{"compound": "(101)-oriented WPt3Cu2 surface", "space_group": "P4/mmm", "system": "10.7 Å film", "method": "PBEsol", "vacuum work function [eV]": 5.10}
{"compound": "Na2Nb2Se3S", "space_group": "P3m1", "system": "(11-20) surface, 7.0 Å film", "method": "PBEsol", "vacuum work function [eV]": 3.70}
{"compound": "(010)-oriented Zr3Ru2Si4 surface", "space_group": "C2/m", "system": "4.0 Å film", "method": "HSE12", "vacuum work function [eV]": 4.45}
{"compound": "(001)-oriented Ti2ZnO surface", "space_group": "Cmcm", "system": "6.2 Å film", "method": "PBEsol", "vacuum work function [eV]": 3.59}
{"compound": "Hf2CoNi6", "system": "(001)-oriented slab, about 12 Å thick (on the ordered crystal's own axes), with Ru for the outermost Ni", "method": "TM", "vacuum work function [eV]": 5.14}
{"compound": "IrCo", "space_group": "R-3m", "system": "(10-11) surface, 9.1 Å film", "method": "r²SCAN", "remark": "doubtful: the cells may differ in a second way, such as a distortion that only some of them made, so their differences needn't come from the stated change", "vacuum work function [eV]": 5.02}
{"compound": "AgIn2AsSe2", "space_group": "I-4m2", "system": "(100) surface, 6.4 Å film", "method": "r²SCAN", "vacuum work function [eV]": 4.69}
{"compound": "IrRhZnGa", "space_group": "F-43m", "system": "(110) surface, 4.2 Å film", "method": "v2-sregTM", "vacuum work function [eV]": 4.92}
{"compound": "ZrTiSe2Te2", "space_group": "P2/m", "system": "isolated sheet, 3 layers", "method": "LDA", "vacuum work function [eV]": 5.31}
{"compound": "(0001)-oriented Co2Pt3Ni surface", "space_group": "P-3m1", "system": "19.3 Å film", "method": "r2SCAN+rVV10", "vacuum work function [eV]": 4.97}
{"compound": "Fe5Co3", "space_group": "I4/mmm", "system": "(100) surface, 5.9 Å film", "method": "r²SCAN", "vacuum work function [eV]": 4.87}
{"compound": "(100)-oriented CaPt2GaSi surface", "space_group": "P4/nmm", "system": "8.3 Å film", "method": "r2SCAN+D3(BJ)-ATM", "vacuum work function [eV]": 3.96}
{"compound": "(010)-oriented Ca2PtP surface", "space_group": "Amm2", "system": "4.3 Å film", "method": "r²SCAN", "vacuum work function [eV]": 2.10}
{"compound": "(110)-oriented V2RhPd2 surface", "space_group": "I4/mmm", "system": "3.8 Å film", "method": "PBEsol", "vacuum work function [eV]": 4.83}
{"compound": "(11-20)-oriented La2Pd2SiAs surface", "space_group": "P-6m2", "system": "8.6 Å film", "method": "r2SCAN+SOC", "vacuum work function [eV]": 3.75}
{"compound": "Ba2Mg6Sn3", "space_group": "P-62m", "system": "(10-10) surface, 15.1 Å film", "method": "r²SCAN", "vacuum work function [eV]": 2.99}
{"compound": "OsAl", "system": "(110)-oriented slab, about 11 Å thick, with Fe for the outermost Os", "method": "PBEsol+SOC", "vacuum work function [eV]": 4.73}
{"compound": "(10-10)-oriented Y3AsS2 surface", "space_group": "P-3m1", "system": "13.6 Å film", "method": "HSE06", "vacuum work function [eV]": 3.41}
{"compound": "(110)-oriented MnCu2Ga surface", "space_group": "Fm-3m", "system": "4.1 Å film", "method": "HSE06", "vacuum work function [eV]": 4.33}
{"compound": "h-W2N3", "system": "isolated sheet, 3 layers", "method": "r2SCAN+rVV10", "vacuum work function [eV]": 7.23}
{"compound": "(100)-oriented BaZn2AlGe surface", "space_group": "I4mm", "system": "6.7 Å film", "method": "r²SCAN", "vacuum work function [eV]": 3.47}
{"compound": "(110)-oriented Au5Ag4Al surface", "space_group": "P4/mmm", "system": "8.3 Å film", "method": "r2SCAN+rVV10", "vacuum work function [eV]": 4.68}
{"compound": "Ni2AuZn", "space_group": "Pmmn", "system": "(100) surface, 6.4 Å film", "method": "GAM", "vacuum work function [eV]": 4.70}
{"compound": "(001)-oriented pyrite-type PdN2 surface", "system": "7.3 Å film", "method": "vdW-DF-C09", "remark": "doubtful", "vacuum work function [eV]": 4.35}